* AlScGaN3 (space group I4mm, No. 107), (110) surface plane, 8.6 Å thick film: PW91 computed min. direct gap 1.571 eV
* Li3Al2GaO6 (space group C2/m, No. 12): r2SCAN meta-GGA computed min. direct gap 6.412 eV